Relaxed structures from a DFT study of interstitial H in amorphous In-Ga-Zn oxide (In:Ga:Zn = 3:2:1)

They can include metastable forms and reference structures, such as a clean host or a free molecule. Learned potentials proposed many of the starting structures, and made any amorphous part.

A periodic cell (Ga24HIn36O102Zn12, charge +1), relaxed in r2SCAN:
175
Lattice="13.0278 0 0 0 13.0278 0 0 0 13.0278" pbc="T T T"
Zn 0.772 8.596 0.048
Ga 2.837 5.506 0.236
O 8.494 10.152 0.225
In 6.248 11.006 0.249
In 3.674 0.808 0.296
O 8.943 0.962 0.282
O 7.047 2.844 0.3
O 7.634 5.902 0.287
O 9.794 7.915 0.628
In 12.946 5.17 0.817
O 4.502 6.075 0.807
Ga 10.349 9.782 0.821
O 4.005 2.958 0.908
O 10.917 11.529 0.98
O 5.753 12.896 1.101
Ga 2.824 10.653 1.185
In 10.489 2.252 1.33
In 7.687 8.228 1.279
O 1.136 9.94 1.362
O 1.841 4.646 1.454
Zn 7.51 4.362 1.562
O 0.402 12.755 1.601
In 7.432 1.189 1.746
O 11.699 3.905 1.94
O 3.539 8.703 1.904
H 10.953 4.564 2.15
Ga 2.689 3.042 2.232
O 9.627 5.428 2.186
O 6.551 10.158 2.219
O 3.113 0.81 2.34
In 12.608 11.014 2.323
O 1.02 2.301 2.414
O 8.69 2.888 2.413
O 12.465 6.578 2.355
Ga 4.962 6.035 2.619
In 10.499 7.331 2.622
O 11.153 9.451 2.589
O 3.905 11.143 2.622
Ga 4.964 9.43 2.885
Ga 1.347 0.506 2.957
O 6.214 4.752 3.001
O 5.897 7.642 2.955
O 11.21 1.398 3.063
O 8.605 8.225 3.144
O 8.474 12.824 3.082
In 4.857 12.981 3.173
O 6.199 1.589 3.412
Zn 2.731 7.852 3.482
O 3.536 6.125 3.748
Zn 7.612 11.112 3.709
In 12.588 2.897 3.778
Ga 10.146 0.142 3.855
O 3.508 3.152 3.903
In 9.086 4.282 3.944
O 1.166 11.635 3.881
O 11.385 11.79 4.131
In 12.865 6.411 4.401
In 5.631 3.286 4.535
O 0.708 4.529 4.515
In 7.249 7.486 4.548
O 1.147 8.038 4.477
O 4.045 9.309 4.516
Zn 2.919 11.062 4.455
O 0.593 1.093 4.688
O 11.024 4.102 4.654
O 6.147 12.084 4.698
O 11.091 7.643 4.757
In 10.737 9.769 4.787
Zn 7.593 0.768 4.852
O 3.599 12.9 5.006
In 2.68 4.686 5.09
O 8.878 10.64 5.104
O 8.731 6.158 5.22
O 7.602 3.701 5.298
O 9.483 0.864 5.408
In 12.93 12.196 5.526
In 2.187 1.214 6.041
O 6.8 8.953 6.029
O 12.474 10.222 6.128
O 6.26 1.42 6.157
O 4.486 4.09 6.218
In 1.211 9.077 6.203
Ga 5.146 12.971 6.176
Ga 11.41 4.335 6.425
O 6.328 6.337 6.4
In 4.776 9.603 6.42
Ga 7.789 5.098 6.54
O 12.342 5.967 6.59
O 2.453 6.147 6.621
In 10.196 7.012 6.628
O 2.752 10.367 6.623
Zn 10.498 1.398 6.939
O 12.036 2.722 6.98
O 1.844 2.991 7.117
Zn 4.429 5.975 7.098
O 10.164 9.099 7.065
In 8.327 10.3 7.085
O 1.076 12.767 7.171
O 9.866 4.92 7.253
O 5.12 11.464 7.342
O 3.809 0.84 7.388
Ga 6.755 7.798 7.636
Zn 7.184 2.133 7.675
Ga 0.962 6.267 7.701
O 4.802 7.921 7.823
In 3.847 3.033 7.947
O 0.471 8.114 7.856
O 8.449 7.05 8.018
Zn 11.791 9.569 7.984
O 7.436 4.176 8.08
In 3.068 11.945 8.114
O 11.201 12.968 8.109
O 9.026 1.854 8.204
Ga 0.296 3.091 8.28
O 7.886 11.955 8.332
O 7.091 9.374 8.62
O 0.662 4.867 8.913
O 4.36 5.001 8.916
O 5.666 2.342 8.999
In 9.322 3.835 9.117
In 13.016 12.731 9.123
In 6.09 11.126 9.324
In 9.431 12.995 9.265
O 2.428 7.135 9.384
O 12.423 10.586 9.409
Ga 3.979 8.234 9.468
O 11.322 3.73 9.556
O 4.022 10.018 9.597
O 0.233 1.873 9.73
O 1.869 12.11 9.744
O 3.115 2.321 9.787
In 6.264 4.331 9.793
Ga 8.618 7.065 9.877
Zn 0.885 8.307 9.86
O 4.574 12.489 9.985
Ga 4.613 1.275 10.11
O 12.208 7.476 10.133
Ga 3.386 5.777 10.288
O 6.95 6.404 10.281
In 12.105 5.46 10.465
O 7.92 3.282 10.61
O 9.742 5.755 10.559
O 9.228 8.546 10.788
O 9.704 11.503 10.849
O 9.884 1.249 10.901
O 4.44 7.219 11.002
In 1.687 2.941 11.11
In 3.024 11.104 11.145
In 11.595 2.494 11.207
Ga 12.711 10.503 11.217
O 1.353 9.598 11.3
Ga 8.539 10.159 11.347
O 6.837 10.888 11.273
O 12.651 12.319 11.549
O 2.696 4.742 11.581
Zn 10.971 7.941 11.589
O 5.447 4.71 11.693
O 4.989 1.591 11.867
O 13.021 3.998 11.851
Ga 8.547 2.374 12.04
Ga 6.301 6.399 12.035
In 10.466 12.715 12.389
O 11.638 6.181 12.534
O 11.887 9.41 12.511
O 1.796 1.524 12.557
O 9.981 3.489 12.618
Ga 5.343 3.208 12.721
In 9.644 5.597 12.841
O 6.215 8.113 12.849
O 4.209 10.208 12.811
Ga 0.492 0.303 12.916
O 11.854 1.326 12.936
O 2.063 7.182 12.898
In 4.065 8.094 12.975
O 2.506 12.085 12.955

A periodic cell (Ga24HIn36O102Zn12, charge +1), relaxed in HSE06:
175
Lattice="13.0278 0 0 0 13.0278 0 0 0 13.0278" pbc="T T T"
Zn 0.796 8.625 0.025
Ga 2.827 5.533 0.21
O 8.518 10.154 0.232
In 3.637 0.822 0.295
O 8.946 0.974 0.3
O 7.033 2.821 0.297
O 7.655 5.863 0.276
In 6.232 11.028 0.252
O 9.802 7.916 0.635
In 12.925 5.17 0.833
O 4.489 6.074 0.811
Ga 10.377 9.776 0.809
O 3.972 2.958 0.875
O 10.946 11.522 0.964
O 5.781 12.901 1.115
Ga 2.847 10.655 1.174
In 10.475 2.265 1.338
In 7.711 8.27 1.27
O 1.823 4.671 1.42
O 1.153 9.959 1.351
Zn 7.497 4.352 1.556
O 0.423 12.761 1.595
In 7.435 1.191 1.758
O 11.689 3.909 1.946
O 3.552 8.709 1.906
Ga 2.68 3.087 2.209
H 10.948 4.568 2.161
O 9.641 5.429 2.213
O 6.556 10.155 2.202
O 3.122 0.803 2.337
In 12.622 11.022 2.307
O 1.032 2.318 2.417
O 8.682 2.896 2.415
O 12.453 6.573 2.373
Ga 4.954 6.052 2.619
In 10.496 7.335 2.62
O 11.169 9.461 2.586
O 3.924 11.149 2.608
Ga 1.361 0.524 2.949
Ga 4.973 9.436 2.885
O 6.195 4.759 2.983
O 5.885 7.649 2.987
O 11.212 1.411 3.057
O 8.6 8.214 3.13
O 8.484 12.842 3.099
In 4.864 12.989 3.165
O 6.195 1.598 3.419
Zn 2.74 7.872 3.495
O 3.53 6.14 3.747
Zn 7.619 11.131 3.723
In 12.592 2.903 3.772
Ga 10.159 0.158 3.864
O 3.521 3.211 3.853
In 9.089 4.284 3.944
O 1.171 11.626 3.868
O 11.389 11.796 4.131
In 12.861 6.426 4.402
Zn 2.937 11.079 4.436
In 5.62 3.309 4.503
O 0.7 4.54 4.511
In 7.257 7.495 4.541
O 1.162 8.023 4.518
O 4.055 9.34 4.519
O 0.616 1.087 4.677
O 11.009 4.061 4.664
O 6.134 12.084 4.677
O 11.075 7.652 4.753
In 10.742 9.773 4.776
Zn 7.603 0.79 4.859
O 3.601 12.911 5.003
In 2.676 4.697 5.067
O 8.882 10.611 5.119
O 8.711 6.163 5.228
O 7.585 3.717 5.272
O 9.499 0.869 5.415
In 12.95 12.178 5.494
O 6.795 8.936 6.021
In 2.175 1.183 6.064
O 12.473 10.218 6.115
O 6.277 1.383 6.178
O 4.465 4.058 6.204
In 1.208 9.088 6.22
Ga 5.149 12.958 6.166
Ga 11.394 4.338 6.423
O 6.318 6.324 6.414
In 4.778 9.596 6.424
Ga 7.769 5.089 6.535
O 12.32 5.972 6.563
O 2.442 6.102 6.631
In 10.17 7.014 6.618
O 2.755 10.351 6.644
Zn 10.496 1.39 6.964
O 12.019 2.739 7.005
O 1.844 2.951 7.129
Zn 4.419 5.957 7.105
O 10.163 9.083 7.08
In 8.337 10.279 7.099
O 1.052 12.746 7.155
O 9.856 4.93 7.252
O 5.126 11.451 7.333
O 3.803 0.822 7.387
Ga 6.749 7.79 7.623
Zn 7.166 2.112 7.702
Ga 0.928 6.249 7.669
O 4.802 7.925 7.82
O 0.48 8.098 7.849
In 3.841 3.024 7.946
O 8.441 7.06 8.029
Zn 11.796 9.567 7.981
O 7.436 4.164 8.078
In 3.09 11.931 8.114
O 9.012 1.835 8.223
O 11.199 12.986 8.157
Ga 0.304 3.083 8.273
O 7.914 11.919 8.361
O 7.07 9.374 8.598
O 0.617 4.865 8.885
O 4.369 4.987 8.919
O 5.649 2.346 9.013
In 9.309 3.811 9.101
In 13.024 12.729 9.118
In 6.099 11.119 9.331
In 9.435 12.989 9.288
O 2.463 7.145 9.396
O 12.403 10.603 9.407
Ga 4.007 8.234 9.477
O 11.276 3.74 9.594
O 4.042 10.015 9.618
O 0.222 1.88 9.729
O 1.876 12.095 9.72
O 3.106 2.324 9.787
In 6.27 4.33 9.794
Ga 8.613 7.075 9.885
Zn 0.908 8.275 9.867
O 4.584 12.486 9.964
Ga 4.596 1.269 10.109
O 12.237 7.45 10.151
Ga 3.412 5.783 10.289
O 6.962 6.382 10.296
In 12.096 5.448 10.476
O 7.926 3.293 10.611
O 9.758 5.808 10.595
O 9.219 8.568 10.777
O 9.869 1.253 10.918
O 9.692 11.524 10.878
O 4.467 7.215 11.006
In 1.681 2.944 11.109
In 3.022 11.099 11.135
In 11.584 2.491 11.208
Ga 12.703 10.513 11.206
O 1.345 9.617 11.281
O 6.836 10.884 11.29
Ga 8.541 10.169 11.363
O 2.683 4.754 11.565
Zn 10.967 7.931 11.566
O 12.649 12.325 11.55
O 5.448 4.692 11.693
O 13.013 3.986 11.838
O 4.959 1.572 11.87
Ga 8.547 2.381 12.046
Ga 6.321 6.371 12.047
In 10.448 12.724 12.408
O 1.772 1.512 12.536
O 11.884 9.408 12.489
O 9.972 3.491 12.633
O 11.642 6.163 12.552
Ga 5.335 3.187 12.712
In 9.651 5.594 12.836
O 4.225 10.193 12.806
Ga 0.452 0.323 12.916
O 11.829 1.331 12.937
O 2.099 7.218 12.878
O 6.238 8.073 12.872
O 2.555 12.078 12.939
In 4.099 8.091 12.984
